With RPBE, we obtain for titanium nitride (TiN) in #225 (relaxed [100] tensile loading at a fixed hydrostatic pressure of −2 GPa, stress and strain measured from equilibrium at that pressure) (remark: past the first instability in r2SCAN) a σ_true (tension, ε = 10%) of 25.8 GPa, a σ_true (tension, ε = 12.5%) of 26.9 GPa, a σ_true (tension, ε = 15%) of 26.6 GPa and a σ_true (tension, ε = 17.5%) of 25.6 GPa.
Calculations on Ru in #225 (under [100] uniaxial tensile stress) with DFT-PBEsol (remark: past the first instability in r2SCAN) yield a σ_true (tension, ε = 22.5%) of 51.6 GPa, a σ_true (tension, ε = 25%) of 51.5 GPa, a σ_true (tension, ε = 27.5%) of 51.2 GPa, a σ_true (tension, ε = 30%) of 50.8 GPa and a σ_true (tension, ε = 32.5%) of 49.3 GPa.